{"compound": "TlCuTiN2", "space_group": "P-4m2", "method": "PET-OMat-S (machine-learned potential)", "lowest optical phonon at the zone centre (negative if imaginary) [cm⁻¹]": 36.89}